{"compound": "monoclinic Zn2Al5", "space_group": "C2/m", "system": "(001) biaxial strain, ε = +3%", "method": "LDA", "calculated band gap [eV]": 0.00}